formula & symmetry & case & theory & remark & result & expt. \\
\hline
trigonal ordered ZnS0.5Se0.5 & P3m1 & under 4 GPa pressure & r²SCAN & - & volumetric strain -4.876 % & - \\
orthorhombic IrCoV2La & Cmcm & - & GGA-PBEsol & - & Debye temperature Θ_D from the average sound velocity 297.1 K & - \\
monoclinic ordered Cs1.5Rb0.5PdSe2 & C2 & - & GGA-PBEsol & - & harmonic average of the effective mass of holes over crystal directions 1.096 m_e; Hill-averaged shear modulus G_H 11.73 GPa; E_Hill 31.00 GPa; ω_max(Γ) of the simulation cell 233.3 cm-1; Hill-averaged Poisson ratio 0.322; longitudinal wave speed c_L in a polycrystal 2.847 km/s & - \\
cubic PdZrSrBaO6 & F-43m & - & r²SCAN & doubtful: two programs disagree under PBEsol & static k value 28.5 & - \\
cubic Cu4YMg & F-43m & - & PET-OMat-S (machine-learned potential) & - & minimum optical phonon frequency ω_min at the Γ point (imaginary modes negative) 118.8 cm-1 & - \\
cubic PdPtZr6 & Pm-3 & - & GGA-PBEsol & without LO-TO splitting & highest-frequency Γ mode without LO–TO splitting 240 cm-1 & - \\
La4Al2O & I4/mmm & - & LDA & - & density of states within about 0.2 eV of the Fermi energy 0.887 states/eV per atom & - \\
tetragonal Ta2HfO4 & I4_1/amd & - & GGA-PBEsol & doubtful: the cell is unstable against strain in DFT & elastic stiffness c11 488.6 GPa; elastic stiffness c12 224.1 GPa; elastic stiffness c13 150.7 GPa; elastic stiffness c33 397.2 GPa; elastic stiffness c44 -4.90 GPa & - \\
tetragonal Re2NbZr & P4/mmm & under +1.12% shear between [100] and [001] & r²SCAN & - & nearest-neighbor distance averaged over all atoms 2.776 Å; smallest first-neighbour distance of zirconium 2.838 Å; longest Zr–X distance (X = first-shell neighbor) 2.860 Å & - \\
trigonal scandium sesquisulfide (Sc2S3) & P-3m1 & - & HSE06+D3(BJ) & - & calculated minimum direct band gap 3.333 eV & Sc2S3 (Fddd): band gap = 2.8 eV \\
orthorhombic Al3As2Sb & Imm2 & - & PET-OMat-S (machine-learned potential) & without LO-TO splitting & highest-frequency Γ mode without LO–TO splitting 343 cm-1 & - \\
rhombohedral ordered In0.375Ga0.625P0.25As0.75 & R3m & under +3.6% shear between [1-100] and [0001] & PET-OMAD-S (machine-learned potential) & - & E_strain 2.632 meV per atom; τ 0.953 GPa & - \\
tetragonal ordered Ba0.5Sr0.5TaNSe2 & I4mm & - & HSE & - & calculated band gap E_g 0.68 eV & - \\
Hg4O2TeS & Cm & - & GGA-PBEsol & - & enthalpy of formation -0.17 eV per atom & - \\
rhombohedral ordered Sc0.4Ga0.2Al0.4N & R3m & - & r2SCAN+D3(BJ) & without LO-TO splitting & highest-frequency Γ mode without LO–TO splitting 764 cm-1 & - \\
cubic Cu2Rh & Fd-3m & - & HSE & - & calculated band gap E_g 0.00 eV & - \\